r²SCAN+rVV10 run on polar Pca2₁ phase of HfO2 with 9.38 cat.% Co and compensating vacancies on 4.69% of O sites, cell and ions relaxed to zero stress, single Hf29Co3O61 SQS cell, single-domain state, 1 along the long axis, 3 along P measured from the fluorite phase (remark: not checked against measurements) finished: C44 = 69 GPa, C55 = 70 GPa, C66 = 98 GPa
DFT-LDA run on polar orthorhombic (Pca21) HfO2 with Al on 6.25% of the cation sites and F on 3.12% of the anion sites, stress-free, one quasi-random Hf30Al2O62F2 cell, single domain, axis 1 the long one and 3 along the polarization as counted from fluorite (remark: not checked against measurements) finished: C44 = 75 GPa, C55 = 78 GPa, C66 = 127 GPa
DFT (PBEsol) run on polar Pca2₁ phase of Hf0.5Zr0.5O2 with 18.8 cat.% Tm and compensating vacancies on 4.69% of O sites, cell and ions relaxed to zero stress, single Hf13Zr13Tm6O61 SQS cell, single-domain state, 1 along the long axis, 3 along P measured from the fluorite phase (remark: not checked against measurements; the polar phase is strongly distorted) finished: C44 = 66 GPa, C55 = 58 GPa, C66 = 83 GPa
DFT (PBEsol) run on orthorhombic Pca2₁ ZrO2 with Si on 6.25% of cation sites, the dopants ordered in consecutive neighbouring cation planes perpendicular to the polar phase's b axis, stress-free Zr30Si2O64 cell, monodomain, 1 = long axis, 3 = polarization direction with fluorite as the nonpolar reference (remark: not checked against measurements) finished: C44 = 73 GPa, C55 = 58 GPa, C66 = 96 GPa
HSE06 hybrid DFT run on polar Pca2₁ phase of HfO2 with 6.25 cat.% Cd and compensating vacancies on 3.12% of O sites, cell and ions relaxed to zero stress, single Hf30Cd2O62 SQS cell, single-domain state, 1 along the long axis, 3 along P measured from the fluorite phase (remark: not checked against measurements) finished: C44 = 87 GPa, C55 = 77 GPa, C66 = 112 GPa
HSE06 hybrid DFT run on polar orthorhombic (Pca21) ZrO2 with Sr on 6.25% of the cation sites and compensating vacancies on 3.12% of the O sites, with the dopants filling adjacent cation planes in turn, normal to the polar phase's b axis, stress-free, Zr30Sr2O62 cell, single domain, axis 1 the long one and 3 along the polarization as counted from fluorite (remark: not checked against measurements) finished: C44 = 80 GPa, C55 = 59 GPa, C66 = 95 GPa
DFT (PBEsol) run on polar Pca2₁ phase of Hf0.5Zr0.5O2 with 6.25 cat.% Gd and compensating vacancies on 1.56% of O sites, film orientation (111), biaxial strain -1%, alloy model: one Hf15Zr15Gd2O63 SQS, domain state: single, tensor axes: 1 = long axis, 3 = P direction from the fluorite reference (remark: not checked against measurements) finished: C44 = 82 GPa, C55 = 80 GPa, C66 = 115 GPa
DFT (PBEsol) run on ZrO2:Ge (Pca2₁, Ge on 6.25% of cation sites), film orientation (111), biaxial strain +1%, alloy model: one Zr30Ge2O64 SQS, domain state: single, tensor axes: 1 = long axis, 3 = P direction from the fluorite reference (remark: not checked against measurements) finished: C44 = 74 GPa, C55 = 52 GPa, C66 = 91 GPa
DFT (PBEsol) run on polar Pca2₁ phase of Hf0.5Zr0.5O2 with 6.25 cat.% La and compensating vacancies on 1.56% of O sites, film orientation (001), biaxial strain -3%, alloy model: one Hf15Zr15La2O63 SQS, domain state: single, tensor axes: 1 = long axis, 3 = P direction from the fluorite reference (remark: not checked against measurements) finished: C44 = 84 GPa, C55 = 89 GPa, C66 = 129 GPa
r2SCAN meta-GGA run on polar orthorhombic (Pca21) ZrO2 with Ca on 3.12% of the cation sites and compensating vacancies on 1.56% of the O sites, (111) film at +2% biaxial strain, one quasi-random Zr31CaO63 cell, single domain, axis 1 the long one and 3 along the polarization as counted from fluorite (remark: not checked against measurements) finished: C44 = 71 GPa, C55 = 52 GPa, C66 = 87 GPa
r2SCAN meta-GGA run on polar orthorhombic (Pca21) HfO2 with uncompensated vacancies on 6.25% of the O sites, stress-free, Hf32O60 cell, single domain, axis 1 the long one and 3 along the polarization as counted from fluorite (remark: not checked against measurements) finished: C44 = 95 GPa, C55 = 92 GPa, C66 = 135 GPa
HSE06 hybrid DFT run on polar Pca2₁ phase of ZrO2 with 3.12 cat.% Cd and compensating vacancies on 1.56% of O sites, cell and ions relaxed to zero stress, single Zr31CdO63 SQS cell, single-domain state, 1 along the long axis, 3 along P measured from the fluorite phase (remark: not checked against measurements) finished: C44 = 83 GPa, C55 = 75 GPa, C66 = 111 GPa
DFT (PBEsol) run on polar Pca2₁ phase of HfO2 with 6.25 cat.% Y and compensating vacancies on 1.56% of O sites, film orientation (111), biaxial strain -1%, alloy model: one Hf30Y2O63 SQS, domain state: single, tensor axes: 1 = long axis, 3 = P direction from the fluorite reference (remark: not checked against measurements) finished: C44 = 86 GPa, C55 = 85 GPa, C66 = 123 GPa
DFT (PBEsol) run on polar Pca2₁ phase of Hf0.5Zr0.5O2 with 6.25 cat.% Sc and compensating vacancies on 1.56% of O sites, film orientation (111), biaxial strain -1%, alloy model: one Hf15Zr15Sc2O63 SQS, domain state: single, tensor axes: 1 = long axis, 3 = P direction from the fluorite reference (remark: not checked against measurements) finished: C44 = 82 GPa, C55 = 86 GPa, C66 = 120 GPa
DFT-LDA run on polar orthorhombic (Pca21) ZrO2 with Al on 6.25% of the cation sites, Gd on 6.25% of the cation sites and compensating vacancies on 3.12% of the O sites, stress-free, one quasi-random Zr28Al2Gd2O62 cell, single domain, axis 1 the long one and 3 along the polarization as counted from fluorite (remark: not checked against measurements; a more distorted form of the stress-free polar phase is lower) finished: C44 = 71 GPa, C55 = 58 GPa, C66 = 102 GPa
DFT-LDA run on polar Pca2₁ phase of ZrO2 with 3.12 cat.% Sr and compensating vacancies on 1.56% of O sites, cell and ions relaxed to zero stress, single Zr31SrO63 SQS cell, single-domain state, 1 along the long axis, 3 along P measured from the fluorite phase (remark: not checked against measurements) finished: C44 = 83 GPa, C55 = 85 GPa, C66 = 116 GPa
DFT-LDA run on ZrO2:(Mg,W) in the polar Pca2₁ phase, on 3.12% and 3.12% of cation sites respectively, cell and ions relaxed to zero stress, single Zr30MgWO64 SQS cell, single-domain state, 1 along the long axis, 3 along P measured from the fluorite phase (remark: not checked against measurements) finished: C44 = 83 GPa, C55 = 89 GPa, C66 = 124 GPa
DFT (PBEsol) run on polar Pca2₁ phase of Hf0.5Zr0.5O2 with 6.25 cat.% Y and compensating vacancies on 1.56% of O sites, film orientation (111), biaxial strain -2%, alloy model: one Hf15Zr15Y2O63 SQS, domain state: single, tensor axes: 1 = long axis, 3 = P direction from the fluorite reference (remark: not checked against measurements) finished: C44 = 82 GPa, C55 = 82 GPa, C66 = 118 GPa
DFT-LDA run on polar orthorhombic (Pca21) ZrO2 with La on 12.5% of the cation sites and compensating vacancies on 3.12% of the O sites, stress-free, one quasi-random Zr28La4O62 cell, single domain, axis 1 the long one and 3 along the polarization as counted from fluorite (remark: not checked against measurements; the polar phase is strongly distorted) finished: C44 = 61 GPa, C55 = 60 GPa, C66 = 78 GPa
DFT-LDA run on polar Pca2₁ phase of HfO2 with 6.25 cat.% Sr and compensating vacancies on 3.12% of O sites, cell and ions relaxed to zero stress, single Hf30Sr2O62 SQS cell, single-domain state, 1 along the long axis, 3 along P measured from the fluorite phase (remark: not checked against measurements) finished: C44 = 90 GPa, C55 = 85 GPa, C66 = 114 GPa
r²SCAN+rVV10 run on polar Pca2₁ phase of HfO2 with 12.5 cat.% Sc and compensating vacancies on 3.12% of O sites, film orientation (111), biaxial strain -2%, alloy model: one Hf28Sc4O62 SQS, domain state: single, tensor axes: 1 = long axis, 3 = P direction from the fluorite reference (remark: not checked against measurements) finished: C44 = 83 GPa, C55 = 67 GPa, C66 = 111 GPa
DFT (PBEsol) run on ZrO2:Ce (Pca2₁, Ce on 6.25% of cation sites), film orientation (001), biaxial strain +1%, alloy model: one Zr30Ce2O64 SQS, domain state: single, tensor axes: 1 = long axis, 3 = P direction from the fluorite reference (remark: not checked against measurements) finished: C44 = 77 GPa, C55 = 72 GPa, C66 = 103 GPa
r²SCAN+rVV10 run on HfO2:(Al,Ta) in the polar Pca2₁ phase, on 6.25% and 6.25% of cation sites respectively, cell and ions relaxed to zero stress, single Hf28Al2Ta2O64 SQS cell, single-domain state, 1 along the long axis, 3 along P measured from the fluorite phase (remark: not checked against measurements) finished: C44 = 93 GPa, C55 = 85 GPa, C66 = 126 GPa
DFT (PBEsol) run on polar Pca2₁ phase of Hf0.5Zr0.5O2 with 3.12 cat.% Ba and compensating vacancies on 1.56% of O sites, film orientation (111), biaxial strain +1%, alloy model: one Zr16Hf15BaO63 SQS, domain state: single, tensor axes: 1 = long axis, 3 = P direction from the fluorite reference (remark: not checked against measurements) finished: C44 = 80 GPa, C55 = 74 GPa, C66 = 106 GPa
DFT (PBEsol) run on Sc/F co-substituted polar orthorhombic HfO2, Sc at 6.25% of the cation sublattice and F at 3.12% of the anion sublattice, cell and ions relaxed to zero stress, single Hf30Sc2O62F2 SQS cell, single-domain state, 1 along the long axis, 3 along P measured from the fluorite phase (remark: not checked against measurements) finished: C44 = 89 GPa, C55 = 90 GPa, C66 = 128 GPa
r2SCAN meta-GGA run on Hf0.5Zr0.5O2:Si (Pca2₁, Si on 6.25% of cation sites), film orientation (001), biaxial strain -3%, alloy model: one Hf15Zr15Si2O64 SQS, domain state: single, tensor axes: 1 = long axis, 3 = P direction from the fluorite reference (remark: not checked against measurements) finished: C44 = 91 GPa, C55 = 97 GPa, C66 = 131 GPa
r2SCAN meta-GGA run on ferroelectric Pca21-phase Hf0.5Zr0.5O2 with uncompensated V_O (1.56% of O sites), film orientation (111), biaxial strain -2%, alloy model: one Hf16Zr16O63 SQS, domain state: single, tensor axes: 1 = long axis, 3 = P direction from the fluorite reference (remark: not checked against measurements) finished: C44 = 93 GPa, C55 = 97 GPa, C66 = 137 GPa
DFT (PBEsol) run on polar Pca2₁ phase of Hf0.5Zr0.5O2 with 6.25 cat.% Al and compensating vacancies on 1.56% of O sites, film orientation (111), biaxial strain 0%, alloy model: one Hf15Zr15Al2O63 SQS, domain state: single, tensor axes: 1 = long axis, 3 = P direction from the fluorite reference (remark: not checked against measurements) finished: C44 = 65 GPa, C55 = 53 GPa, C66 = 97 GPa
DFT-LDA run on polar Pca2₁ phase of Hf0.5Zr0.5O2 with 3.12 cat.% Sr and compensating vacancies on 1.56% of O sites, film orientation (111), biaxial strain -3%, alloy model: one Zr16Hf15SrO63 SQS, domain state: single, tensor axes: 1 = long axis, 3 = P direction from the fluorite reference (remark: not checked against measurements) finished: C44 = 89 GPa, C55 = 97 GPa, C66 = 128 GPa
HSE06 hybrid DFT run on polar Pca2₁ phase of Hf0.5Zr0.5O2 with 18.8 cat.% Eu and compensating vacancies on 4.69% of O sites, cell and ions relaxed to zero stress, single Hf13Zr13Eu6O61 SQS cell, single-domain state, 1 along the long axis, 3 along P measured from the fluorite phase (remark: not checked against measurements; the polar phase is strongly distorted; a more distorted form of the stress-free polar phase is lower) finished: C44 = 64 GPa, C55 = 62 GPa, C66 = 77 GPa
r²SCAN+rVV10 run on Al/F co-substituted polar orthorhombic Hf0.5Zr0.5O2, Al at 3.12% of the cation sublattice and F at 1.56% of the anion sublattice, cell and ions relaxed to zero stress, single Zr16Hf15AlO63F SQS cell, single-domain state, 1 along the long axis, 3 along P measured from the fluorite phase (remark: not checked against measurements) finished: C44 = 90 GPa, C55 = 88 GPa, C66 = 125 GPa
DFT (PBEsol) run on polar Pca2₁ ZrO2 with anion-site N at 3.12% and charge-compensating O vacancies at 1.56% of the O sites, (111) thin film biaxially strained by +2%, Zr32O61N2 simulation cell, single-domain state, x_1 along the long axis, x_3 along P measured from fluorite (remark: not checked against measurements) finished: C44 = 70 GPa, C55 = 63 GPa, C66 = 94 GPa